{"formula": "RuIr3O8", "sg": "R-3", "xc": "DFT (r2SCAN)", "phonon-induced electrical resistivity parallel to the basal plane at 300 K [μΩ cm]": 20.54, "ρph(300 K) along c [μΩ cm]": 27.41, "λ": 0.331, "electron mean free path at 300 K [nm]": 5.181}
{"formula": "MoNb6Pd", "sg": "I4/mmm", "xc": "DFT (r2SCAN)", "phonon-induced electrical resistivity parallel to the basal plane at 300 K [μΩ cm]": 20.11, "ρph(300 K) along c [μΩ cm]": 32.44, "λ": 0.511, "electron mean free path at 300 K [nm]": 5.611}